the reaction Mo(PF3)* → Mo* + PF3* on Si-terminated tetragonal MoSi2(112) / rev-vdW-DF2 / Mo-P separation at the saddle point for the dissociating bond 3.99 angstrom / imaginary frequency of the transition state (magnitude, rigid slab) 41 cm^-1 / net Bader charge of the adsorbate at the transition state 0.02 e / zero-point energy correction to the forward activation energy -0.03 eV